Compound; System; Functional; Remark; Energy of the initial state relative to the neutral site alone and H2 in the gas [eV]; Energy of the transition state relative to the neutral site alone and H2 in the gas [eV]; Energy of the final state relative to the neutral site alone and H2 in the gas [eV]
a regular Zn-O bond near the interface of amorphous SiO2 on amorphous InGaZnO4 (model 2); 0.1 Å into the amorphous SiO2 from interface 1, total charge 0, reaction: Zn-O + H2 → Zn-H + H-O; RPBE; "one path at one site in one model; may include a change elsewhere in the stack; not checked against measurements"; 0.55; 1.93; 0.55